Computed values

crystal	symmetry	case	functional	defect's deepest level, from the nearer band edge [eV]
wolframite-type gallium tantalate	-	Mgᵢ	r²SCAN, against HSE06's band edges	0.73
Sc₃RhO₆	R-3	Na_Rh	r²SCAN, against HSE06's band edges	0.88